Within LAK on r2SCAN geometries, a Ga atom (bonded to 5 O; 3.52 Å from the defect) at interstitial H (charge +1; as a hydroxyl; nearest metals Ga at 2.5 Å, Ga at 2.5 Å, In at 2.6 Å, Ga at 2.9 Å and Ga at 3.3 Å) in amorphous In-Ga-Zn oxide (In:Ga:Zn = 1:2:1) (remark: such values missed their lab check; a learned potential made the glass; the sign means little, as η is near 1) is found to have a C_Q (e²qQ/h) of ⁷¹Ga of -9.9 MHz. Li incorporated on the In sublattice in IGZO in R3m, No. 160 (ordered model, charge -2) was studied in HSE06 (remark: rough, as an atom is too loosely held to be harmonic), where its on-site spring constant k_min of lithium in the most compliant direction equals 1.3 eV/Å², its intermediate principal on-site spring constant k_mid of lithium equals 2.0 eV/Å² and its maximum principal value of the onsite force-constant tensor Φ_ii of the lithium atom equals 2.0 eV/Å². an O vacancy in amorphous In-Ga oxide (In:Ga = 1:2) (180-atom sample no. 5) was studied in HSE06 + transition-state theory with r2SCAN prefactors (remark: a learned potential made the glass; not checked against measurements), where its log₁₀ D_q (cm² s⁻¹), q = +2, at 100 °C equals -16.5, its log₁₀ D_q (cm² s⁻¹), q = +2, at 200 °C equals -13.4, its log₁₀ D_q (cm² s⁻¹), q = +2, at 300 °C equals -11.4 and its log₁₀ D_q (cm² s⁻¹), q = +2, at 400 °C equals -10.0. Within PBEsol, the band of the symmetric Hf-Cl stretch of Cl bonded to Hf (one mode per cell) at the reacting site after the step Si-H* + HfCl4 → Si-HfCl3* + HCl on Si(100)-(2×1) with the dangling bond of each dimer atom saturated by H (1.2 nm² cell) (remark: not checked against measurements; the product may have lower forms) is found to have an integrated IR absorption intensity per cell, polarised along the surface normal of 0.2 km/mol. anatase TiO2 with 1 In for Ti and 1 F for O in 8 formula units (lowest arrangement found, stress-free, space group Cmm2, the ideal anatase cell's axes a ≤ b) was studied in LDA (remark: the same calculation in PBEsol on the r2SCAN+rVV10 structure missed its lab check), where its electronic dielectric constant along a equals 5.84, its ε_∞ (E ∥ b) equals 6.36 and its optical permittivity ε_∞ along c equals 5.81. A surface Ni atom (bonded to 4 Si, and to Cl and Mo of the adsorbate; 0.4 Å above the adsorbate-free surface's top heavy atom) beside intact adsorbed MoO2Cl2 on pristine NiSi(010) in the Pnma setting with b as the smallest lattice parameter (coverage 0.89 per nm²) was studied in RPBE ΔSCF on r2SCAN+rVV10 geometries (remark: its lab check passed, but had no case like this; the thin slab distorts; the surface is metastable, as it has a lower form; its calibration, in a metal, may not carry over), where its binding energy E_b of the nickel 2p3/2 level with respect to the Fermi energy after calibration to one experimental line equals 852.87 eV. Within r2SCAN, a complex of Mg incorporated on the Si sublattice and Mg incorporated on the Si sublattice in 4H-carborundum (4H polytype, charge -1, C1 but nearly Cs symmetry, atom: the defect's Mg, with 4 C as neighbours) (remark: the ground state's spin is unsure; a nearby empty level may soften the modes too much) is found to have an Einstein wavenumber ν̃_E in the stiffest direction with the remaining atoms held fixed of 397 1/cm, an Einstein wavenumber along the intermediate principal axis (all other atoms fixed) of 361 1/cm and a lowest principal Einstein frequency of the atom with the rest of the lattice held fixed of 345 1/cm. Within r2SCAN-D4/SMD//B3LYP-D4, HF₂⁻-induced splitting of SiH₂(GeH₃)-GeH₃ (SiGe model cluster) at its Si–Ge bond under aqueous conditions (3 further explicit waters, etchant at 1 mol/L, associative path) (remark: this method missed its lab check) is found to have a free energy of the pre-reaction complex with respect to the isolated reactants at 25 °C of 28.9 kJ/mol, a ΔG_TS1 relative to the sum of the isolated reactants (Si–F bond making, T = 25 °C) of 56.0 kJ/mol, a ΔG for forming the first intermediate, an adduct, from the separate reactants at 25 °C of 53.7 kJ/mol, a Gibbs free energy change at 25 °C from the separated reactants to the second intermediate, with the bond broken and a new group bonded to the central atom of 76.2 kJ/mol, a free energy of the third transition state (Si–F bond forming, hydrogen transfer) with respect to the isolated reactants at 25 °C of 76.6 kJ/mol and a relative Gibbs energy of IM3 at 25 °C (bond broken, new group bound to the center, separated reactants = 0) of 74.2 kJ/mol. the dissociation of adsorbed SiI₂CH₃ into adsorbed CH₃ and SiI₂ on the Si-terminated Mo₃Si(110) surface was studied in harmonic transition-state theory on rev-vdW-DF2 (remark: this method missed its lab check on barriers), where its log10(k_1/s⁻¹), forward step, T = 200 °C equals -2.8, its log10(k_1/s⁻¹), forward step, T = 300 °C equals -0.1, its log10(k_1/s⁻¹), forward step, T = 400 °C equals 1.8 and its log10 of the reverse rate constant in s⁻¹ at 300 °C, per site at unit coverages equals 2.0. The band of the N-H stretch of weakly hydrogen-bonded NH bonded to two Si (one mode per cell) at the reacting site after the step N-H* + Si(nPr)Cl3 → N-Si(nPr)Cl2* + HCl on β-Si₃N₄(0001) with NH₂ and NH coverages of 6.0 and 6.0 nm⁻² (1.5 nm² cell) was studied in rev-vdW-DF2 (remark: such values missed their lab check in r2SCAN+rVV10; the product may have lower forms), where its harmonic vibrational frequency equals 3339 1/cm. wurtzite-type ZnO containing Al at 8.33% of cation sites and charge-balancing cation vacancies at 4.17% of cation sites (stress-free, one quasi-random Zn42Al4O48 cell, single domain) was studied in r2SCAN+rVV10 (remark: this method missed its lab check), where its piezoelectric strain coefficient d33 equals 13.3 pm/V, its piezoelectric strain coefficient d31 equals -6.4 pm/V, its piezoelectric strain coefficient d15 equals -13.6 pm/V and its clamped-film piezoelectric coefficient d33,f along c equals 6.66 pm/V. C incorporated on the Hf sublattice in ordered Hf₀.₅Zr₀.₅O₂ in Cmmm, No. 65 (in the growth that favours it most, with chemical potentials relative to the elements of -1.89 eV for C and -9.21 eV for Hf) was studied in r2SCAN with HSE06 band edges + a polaron self-interaction correction (remark: the host itself is unstable; the chemical potentials are unsure; not checked against measurements), where its defect formation energy ΔH_D,q (q = +1, E_F = E_V) equals 1.80 eV. Within PBEsol, randomly placed P atoms on Si sites in WSi2 in I4/mmm (5.8 per 100 lattice sites, or 9% of the Si sites) is found to have a root-mean-square displacement of atoms from their ideal lattice positions of 0.02 Å and a largest principal strain against the perfect crystal at equal volume (in any cell, uncertain by up to 2 points) of 0.1 %. The reaction Ru(tmm)(CO)3 → C7H5O3Ru* + H* (by C-H scission; Ru(tmm)(CO)3 = tricarbonyl(trimethylenemethane)ruthenium) at a full inhibitor layer of pentanenitrile (bound by BuCN → C5H8N* + ½ H2; 2.5 per nm²), less one molecule per cell, on bare Ru(0001) (1.57 nm² cell) was studied in rev-vdW-DF2//r2SCAN+rVV10 (remark: not checked against measurements), where its transition-state energy referenced to the reactants at infinite separation equals -2.36 eV, its energy barrier with respect to the adsorbed state equals 0.46 eV, its ΔE_TS = E_TS(with inhibitor) − E_TS(without inhibitor), best site on each surface equals 0.67 eV and its reaction energy from the separated reactants to the adsorbed products equals -2.77 eV. Within HSE06, L12 ScIr3 in Pm-3m (r2SCAN structure) is found to have a mean Fermi velocity v_F of 6.66 ×10⁵ m/s. WF₆ precursor or reactant on an unpassivated monoclinic ZrO₂(1̄11) surface (coverage 0.75 per nm², reacted: split into WF5 (on O and Zr) and F (on Zr), 1 W-F bond opened) was studied in r2SCAN+rVV10 (remark: not checked against measurements; other products may be lower), where its energy change on reactive adsorption of the gas-phase molecule (negative if exothermic) equals -2.79 eV. a regular Al-O bond near the interface of Al2O3 on GaN(0001) (1.6 Å into the amorphous Al2O3 from interface 1, the Ga face, (0001), of GaN against Al2O3, total charge 0, reaction: Al-O + H2O → Al-OH + H-O) was studied in HSE06 (remark: one path at one site in one model; the bonds that change differ from those named; more than one step, with one saddle converged; not checked against measurements), where its forward reaction barrier equals 1.07 eV and its reverse barrier equals 0.56 eV. Within r2SCAN ΔSCF on r2SCAN+rVV10 geometries, an I atom (in HfI2; bonded to Hf) of the adsorbed product of the step O-H* + O-HfI3* → (O)2HfI2* + HI (earlier: HfI4 binds at O-H and loses I as HI) on surface-hydroxylated m-HfO₂(1̄11) (2.3 OH_t and 2.3 OH_br per nm²) (coverage 0.76 per nm²) (remark: not checked against measurements; the product may have lower forms) is found to have an I 3d5/2 BE shift (reference: I attached to Hf in HfI₄ vapor) of -2.15 eV, an I 3d5/2 binding-energy shift excluding final-state relaxation, relative to I bound to Hf in gaseous HfI₄ of -1.48 eV and a screening contribution to the I 3d5/2 binding energy shift with respect to I bound to Hf in gaseous HfI₄ of -0.67 eV. the gas-phase dissociation Si(allyl)Me3 → SiMe3 + allyl was studied in CCSD(T)//ωB97X-D3(BJ) (remark: not checked against measurements), where its bond dissociation energy at 0 K equals 3.31 eV. (cyclopentadienyl)tris(dimethylamido)hafnium adsorbed on a full inhibitor layer of 1,3-dimethylimidazol-2-ylidene (bound by IMe → C5H7N2* + ½ H2; 3.4 per nm²), less one molecule per cell, on clean tungsten (110) surface (1.48 nm² cell) was studied in transition-state theory on rev-vdW-DF2//r2SCAN+rVV10 (remark: not checked against measurements; its electronic state is in doubt; with estimated vibrations), where its activation energy for molecular desorption from the Arrhenius equation at 250 °C equals 0.71 eV, its log10(k_des/s⁻¹) for molecular desorption at 150 °C equals 10.7 and its log10(k_des/s⁻¹) for molecular desorption at 250 °C equals 12.3. Within LAK on r2SCAN geometries, an In atom (neighbours O at 2.08, 2.09, 2.10, 2.31, 2.44 and 2.61 Å; nearest metal Ga at 3.11 Å; 6.82 Å from the defect) at an O vacancy holding one H (charge 0; as H on metal; the missing O was bonded to 3 Ga; nearest metals Ga at 1.6 Å, Ga at 1.9 Å, Ga at 2.3 Å, Ga at 3.4 Å and Ga at 3.6 Å) in amorphous oxide of In and Ga in the atomic ratio 1:5 (remark: a learned potential made the glass; this form is never the stable one in HSE06) is found to have a s-projected atomic spin population (PAW sphere) of 0.002 electrons, a p-projected spin density integrated over the atomic PAW sphere of 0.001 electrons and a d spin density integrated over the atom's PAW sphere of 0.000 electrons. The band of the bend of OH bonded to three La (mixed with the bend of OH bonded to two La; the 5th highest in wavenumber of 6 such; 6 modes per cell) on hydroxylated (0001) face of La₂O₃ in the hexagonal phase with an areal density of 10.0 OH per nm² (1.2 nm² cell) was studied in PBEsol (remark: not checked against measurements; one of several forms of this termination; rough, from few k-points), where its in-plane infrared intensity I_x + I_y per cell equals 830 km/mol. Within HISS, H_i near the Al₂O₃/4H-SiC(0001) interface (2.5 Å into the 4H-SiC from interface 1, the Si face, (0001), of 4H-SiC against Al2O3, bonded to 1 C + 1 Si at charge +1, bonded to 3 Si at charge -1) (remark: one site in one model; a metastable level in HSE06; the same calculation in HSE06 missed its lab check) is found to have a 0/-1 trap level above the valence band edge of 4H-SiC of 1.59 eV. Within r2SCAN, an O atom (bonded to 3 In and 1 Zn; 2.77 Å from the defect) (the 2nd highest in shift of 3 such) at interstitial H (charge -1; as H on metal; nearest metals In at 2.0 Å, In at 2.0 Å, Zn at 2.4 Å, Zn at 2.8 Å and In at 3.6 Å) in a-InGaZnO (In:Ga:Zn = 5:1:3) (remark: not checked against measurements; a learned potential made the glass; usually not the lowest form at this charge; without the cell's charged background, about 0.2 eV higher per unit of positive charge; with the core hole its sign may differ) is found to have an O 1s binding energy shift without final-state effects, relative to the O average in the defect-free film of -0.08 eV and an initial-state ΔBE(O 1s) vs. the same atom without the defect of 0.05 eV. Within PBE0-D3(BJ)/SMD//B3LYP-D4, hydrolytic cleavage of the silicon–oxygen bond of the SiO₂ model compound Si(OH)F₂-OSiH₃ facilitated by aqueous HF (3 further explicit waters, etchant at 1 mol/L, associative path) (remark: this method missed its lab check; the change with temperature is unreliable) is found to have a log10 of the Eyring rate constant per bond (s⁻¹) at 80 °C and 1 M etchant of 3.3. Within r2SCAN+rVV10, tetragonal (P42/nmc) Hf₀.₅Zr₀.₅O₂ co-doped with La on 3.12% and Y on 3.12% of the cation sites, with compensating vacancies on 1.56% of the O sites (stress-free, one quasi-random Hf15Zr15LaYO63 cell) (remark: not checked against measurements; the tetragonal cell is distorted, and is tetragonal only on average; the cell is held, and may deform if free) is found to have an average high-frequency dielectric constant ε_∞ of 4.86. Within r2SCAN-D4//ωB97X-D3(BJ), the reaction PO₂(OH)(g) + e⁻ → PO(OH)⁻(g) + O(g) (remark: not checked against measurements) is found to have a thermodynamic threshold energy at 0 K of 4.65 eV. The reaction O-HfCl3* + H2O2 → O-HfCl2(OOH)* + HCl (co-reactant's ligand exchange; following O-H* + HfCl4 → O-HfCl3* + HCl; the grafted Hf is bonded to one O and one OH of the surface) on silanol-terminated SiO₂(101) in the α-cristobalite structure, α_OH = 4.9 OH/nm² (single silanols only) (1.63 nm² cell) was studied in HSE06-D3(BJ)//r2SCAN+rVV10 (remark: r2SCAN+rVV10 missed its lab check on barriers), where its activation energy with respect to the adsorbed reactant equals 0.85 eV, its apparent barrier referenced to separated reactants equals 0.01 eV, its reverse reaction barrier relative to the adsorbed product state equals 0.06 eV and its ΔE‡_overall, largest rise from any state to a subsequent one, desorption step included equals 1.01 eV. Within r2SCAN + T-matrix and Boltzmann transport, Se incorporated on the N sublattice in aluminium nitride (charge -1, no free-carrier scattering, 1e20 defects/cm³, averaged over directions) (remark: this method missed its lab check on dopants that give free carriers; the defect's scattering is probably a little low) is found to have a k_L (T = 300 K, boundary scattering length 20 nm) of 24.2 W/(m K), a k_L (T = 300 K, boundary scattering length 100 nm) of 43.7 W/(m K) and a k_L (T = 300 K, boundary scattering length 1000 nm) of 67.6 W/(m K). An ordered monolayer of the phosphonic acid C12H11O3P (R-PO(OH)2 → RPO3H* + H*, R = biphenyl-4-yl, H* on a surface anion) on α-Al₂O₃ (surface orientation (0001), no adsorbates) (5.11 molecules per nm², 2 per cell) was studied in r2SCAN+rVV10 on rev-vdW-DF2 geometries (remark: this kind of calculation missed its lab check; such changes were mostly too negative; protons moved, so the layer isn't quite the equation's product; includes a rearrangement of the surface), where its coating-induced vacuum level shift without band bending equals -0.13 eV. Within r2SCAN, an ordered alloy with C on 1 of 8 Ga sites in gallium monoarsenide in F4̄3m, No. 216 (neutral Ga7CAs8 cell of symmetry F-43m, in shear on (111) along [11-2], other stresses relaxed) is found to have a deformation energy (21% strain in shear) of 83.5 meV per atom, a deformation energy (24.5% strain in shear) of 108.0 meV per atom, a deformation energy (28% strain in shear) of 133.7 meV per atom, a deformation energy (31.5% strain in shear) of 159.6 meV per atom and a deformation energy (35% strain in shear) of 185.1 meV per atom. gaseous Co(acac)Cl (acac: acetylacetonate) was studied in ωB97X-D3(BJ), where its electric dipole magnitude equals 6.41 D.